Computed values

Compound & Space group & System & Theory & Distance from the Sr atom to its nearest neighbour, Si (charge -1) [Å] & Displacement of the Sr atom from the lattice site (charge -1) [Å] \\
\hline
diamond cubic elemental silicon & Fd$\bar{3}$m & Sr$_{\mathrm{Si}}$ defect & r2SCAN meta-GGA & 2.96 & 1.20 \\